According to PET-OMat-S (machine-learned potential), Ti₂MoRu in Fm3̄m, cubic has a longitudinal speed of sound in a polycrystal of 5.729 km/s, a transverse speed of sound in a polycrystal of 2.670 km/s and an elastic Debye temperature of 361.4 K.